Computed values

Compound & Symmetry & System & Method & Remark & Result \\
\hline
Tl-substituted InP (F-43m, In-site dopant fraction 6.25%, dopant concentration 1.2×10²¹ cm⁻³) & - & periodic impurity array (q = 0), undoped r2SCAN+rVV10 latt. params., w/o SOC & r²SCAN & not checked against measurements & calculated intrinsic band gap of the host material 1.076 eV; calculated lowest unoccupied minus highest occupied band energy in the doped supercell over the k-point set 0.963 eV \\
cubic platinum & Fm-3m & densely packed, square-faceted A step on the (111) facet, obtained from the unreconstructed stepped (223) surface with single-layer steps and 11.2 Å terraces & GGA-PBEsol & such dipoles came out smaller than the few measured ones & step-induced dipole moment μ per edge repeat (μ > 0 lowers the work function) 0.070 D \\
cubic hafnium mononitride & Fm-3m & tensile loading in the [110] direction, uniaxial stress state & r²SCAN & - & minimum eigenvalue of the acoustic tensor at 15% tensile strain 60.0 GPa \\
a-InGaZnO (In:Ga:Zn = 2:3:1) & - & O atom (neighbours Ga at 1.87 Å (which has 4 O), Ga at 1.93 Å (4 O), Ga at 1.94 Å (5 O); 2.69 Å from the defect) at an O vacancy (charge +2; the missing O was bonded to 1 In, 2 Ga and 1 Zn; nearest metals Zn at 2.2 Å, Ga at 2.3 Å, Ga at 2.3 Å, In at 2.5 Å and Ga at 3.3 Å), broadening of 1 eV, energy axis shifted so the ZnO peak matches experiment & r²SCAN with a full core hole & such values missed their lab check; a learned potential made the glass; includes a lasting rearrangement of the glass & O K-edge absorption onset at a cross section of 0.25 Mb 532.74 eV; O K-edge XAS centroid (528–548 eV) 538.85 eV; O K-edge NEXAFS peak position (1st of 2) 535.2 eV; O K-edge NEXAFS peak energy (2nd peak out of 2) 538.8 eV \\
β-Si3N4(0001) with 6.0 NH2 and 6.0 NH per nm² & - & reaction Al-N-H* + SiH2Cl2 → Al-N-SiH2Cl* + HCl (next cycle's ligand exchange; following N-H* + AlMe3 → N-AlMe2* + CH4 and then N-AlMe2* + NH3 → N-AlMe(NH2)* + CH4 and then N-AlMe(NH2)* + NH3 → N-Al(NH2)2* + CH4; the grafted Al is bonded to one N and two NH2 of the surface), 1.50 nm² cell & r²SCAN+rVV10 & - & ΔZPE (adsorbed reactants → transition state) -0.03 eV; ZPE contribution to the barrier height measured from the separated reactants 0.06 eV; ΔZPE_ads (pre-reaction state) 0.09 eV; ZPE correction to the reaction energy from separated reactants to separated products -0.12 eV \\
conversion of adsorbed cyclo[C(CC)CCCHCH] to adsorbed CHCHC(CC)CC on RuAl(110) terminated by both Al and Ru & - & - & RPBE//rev-vdW-DF2 & - & energy barrier for the surface reaction from the adsorbed initial state 1.48 eV \\
RhCl(CO)2 on the (211) surface of rhodium precovered with 7.5 NH species per nm² & - & supercell area of 1.07 nm² & RPBE//rev-vdW-DF2 & the same calculation in rev-vdW-DF2 missed its lab check on clean surfaces; the layer rearranges into a higher form than its reference, and a lower one may exist; an adsorbed state may be short-lived; it may split as it lands & change in adsorbate binding energy from the clean surface (positive = weakened, negative = strengthened) 1.27 eV \\
a-InGaZnO (In:Ga:Zn = 10:1:1) & - & O atom (bonded to 4 In; 2.95 Å from the defect) at an O vacancy with one H 2.5 Å away (charge -1; as H on metal; the missing O was bonded to 2 In and 1 Ga; the metals nearest to the vacant site are In at 1.4 Å, Ga at 1.6 Å, In at 2.2 Å, In at 3.2 Å and In at 3.5 Å) & r²SCAN & such values missed their lab check; a learned potential made the glass; metals trap two of the electrons, and in HSE06 such forms are almost never as stable as charge +1 & ¹⁷O quadrupole coupling C_Q (eQV_zz/h) -2.04 MHz; electric-field-gradient (EFG) asymmetry η 0.49 \\
a 6-layer stack of WS2 in AbA BcB CaC BcB CaC BcB stacking & - & sites lettered from the bottom, anions in capitals & HSE06 on r²SCAN+rVV10 geometries & not checked against measurements & calculated VBM–CBM gap 1.63 eV \\
cubic (zinc-blende) ZnS(110) with H2S adsorbed two-thirds molecularly and one-third dissociatively as SH and H, at one molecule per surface Zn site & - & band of the free S-H stretch of hydrogen-bonded SH2 bonded to Zn (one mode per cell) at the reacting site after the step S-H* + HfCl4 → S-HfCl3* + HCl, 1.2 nm² surface cell & r²SCAN+rVV10 & the product may have lower forms & vibrational frequency in the harmonic approximation 2614 1/cm; vibrational wavenumber in the harmonic approximation with hydrogen exchanged for deuterium 1876 1/cm \\
F-covered amorphous SiO2 (4.1 F atoms/nm²) & - & ligand transfer F* + HI → I* + HF, which hands I to a top Si atom (originally bonded to 3 O and 1 F), 1.45 nm² supercell & transition-state theory on RPBE//r²SCAN+rVV10 & r2SCAN+rVV10 missed its lab check on barriers; one patch of a glass that a learned potential made; the surface is metastable, as it has a lower form & log10 of the rate per vacant site in s⁻¹ for barrier crossing from the gas phase, 1 Torr and 150 °C -21.9; log10 of the rate per vacant site in s⁻¹ for barrier crossing from the gas phase, 1 Torr and 250 °C -17.3; log10 of the rate per vacant site in s⁻¹ for barrier crossing from the gas phase, 1 Torr and 350 °C -14.1 \\
reactant complex of the gas-phase abstraction Ir(acac)3 + H → Ir(CH3C(O)CHC(CH2)O)(acac)2 + H2 & - & doublet; acac: acetylacetonate & PBE0-D3(BJ)//ωB97X-D3(BJ) & not checked against measurements & ΔH_298 with respect to the isolated reactants -2.6 kJ mol⁻¹ \\
a-In-Zn-O (cation ratio In:Zn = 2:1) & - & O atom (bonded to 3 In and 1 Zn; 3.24 Å from the defect) at an O vacancy (charge +2; the missing O was bonded to 3 In; nearest metals In at 1.9 Å, In at 2.2 Å, In at 2.5 Å, In at 3.0 Å and In at 3.2 Å) & LAK on r²SCAN geometries & such values missed their lab check; a learned potential made the glass & ¹⁷O quadrupole coupling C_Q (eQV_zz/h) -2.07 MHz \\
Hf0.5Zr0.5O2 (polar orthorhombic Pca2₁) doped with Ca on 6.25% of the cation sublattice and charge-balanced by vacancies on 3.12% of O sites & - & εxx = εyy = -2% referred to the polar phase's (111) plane, this phase's own lowest-energy orientation, one SQS realization, Hf15Zr15Ca2O62 & r²SCAN+rVV10 & - & mean qB(Ca) 1.58 e; mean qB(Hf) 2.72 e; mean qB(Zr) 2.68 e; mean qB(O) -1.36 e \\
Sr-Hf co-doped wurtzite GaN with 4.17% Sr and 4.17% Hf on the cation sites & - & unstressed, one Ga44Sr2Hf2N48 SQS, +P to −P along the lowest unconstrained path located, 48 f.u. switched & DFT-LDA & not checked against measurements & switching barrier Eb 103.5 meV per formula unit \\
4H-silicon carbide & - & scandium at the carbon position (ScC), 4H, C(h) site, q = +1, Sc off-site in an interstitial-vacancy-like geometry & HSE06 (partly with r²SCAN force constants) + T-matrix & not checked against measurements; the defect's scattering is probably a little low; a charged defect's resonance can depend on the cell's size; from a small supercell, whose images affect the defect strongly & frequency of the lowest phonon-scattering resonance, sharp or broad, determined from scattering phase shifts 6.1 THz \\
ZrO2 & P42/nmc & tetragonal structure, in tension along [100], other stresses relaxed & r²SCAN & - & small-strain Young's modulus 235 GPa \\
VC & Fm-3m & (110) surface, 16.1 Å slab, relaxed in the 1×1 cell, cut between atomic planes 1.47 Å apart, with V and C outermost on both sides, for the V atom 1.45 Å below the outermost atom & r²SCAN & r2SCAN probably overstates the clean faces' magnetism; the slab has begun to turn into another phase & outward displacement from the ideal bulk position 0.06 angstrom; lateral displacement relative to the bulk-terminated position 0.00 angstrom; partial charge from Bader analysis 1.58 e; d_min(V-C) 2.059 angstrom \\
clean β-Ga2O3(010) & - & ordered monolayer of the alcohol C4H10O (R-OH → RO* + H*, R = butyl, H* on a surface anion), surface density 4.37 molecules per nm², 3 in each cell & optB88-vdW on rev-vdW-DF2 geometries & not checked against measurements; the uncoated surface has a lower, rebuilt form; includes a rearrangement of the surface & reaction energy per molecule relative to the uncoated surface and gas-phase molecules (negative = favorable) -2.27 eV \\
reaction C2H6* → 2 CH3* on Al/Cu-terminated η2-CuAl(001) (axes b < c < a) & - & - & optB88-vdW//rev-vdW-DF2 & not checked against measurements & surface reaction energy ΔE, each adsorbate in its own cell -0.60 eV \\
diffusion of the pair of substitutional Al and a vacancy on Si sites along the (112)[1-10] symmetric tilt grain boundary in C11b MoSi2 & - & - & r²SCAN & not checked against measurements & migration energy along [1-10] 1.74 eV; migration energy along [11-1] 2.51 eV; migration barrier along the easiest direction, referenced to bulk 1.14 eV; migration barrier in the easiest direction minus the bulk's, plus the segregation energy -0.66 eV \\
a-ZnSnO3 & - & reaction Sn-O + NH3 → Sn-NH2 + H-O of one molecule with one Sn-O bond, for cleavage of one typical Sn–O bond of length 2.06 Å, Sn center bound to 6 O, departing O bound to 2 Zn and 2 Sn, angles at O of 91°, 98° and 104° to the bond & r²SCAN on r²SCAN+rVV10 geometries & the same calculation in r2SCAN+rVV10 missed its lab check on reaction energies; a learned potential made the glass; other bonds change too; the search is unsure in glasses with a metal; the attacked bond doesn't fully break; includes a lasting rearrangement of the glass & E(product) − E(empty glass) − E(free molecule) 1.72 eV \\
reaction HMe-amd* → Me-amd* + H* on Al-terminated Ni2Al3(10-11) & - & HMe-amd: N,N'-dimethylacetamidine, Me-amd: N,N'-dimethylacetamidinate & r²SCAN+rVV10//rev-vdW-DF2 & the same calculation in rev-vdW-DF2 missed its lab check & energy barrier for the surface reaction from the adsorbed initial state 1.15 eV; transition-state energy referenced to the vapor-phase reactant -1.64 eV \\
fragmentation of adsorbed Al(CH2CHCH2)I2 into AlI2 and CH2CHCH2 adspecies on Al-terminated NiAl(100) & - & - & harmonic transition-state theory on r²SCAN+rVV10//rev-vdW-DF2 & the same calculation in rev-vdW-DF2 missed its lab check on barriers; an adsorbate has partly split & log10 of the reverse rate constant in s⁻¹ at 300 °C, per site at unit coverages 6.7 \\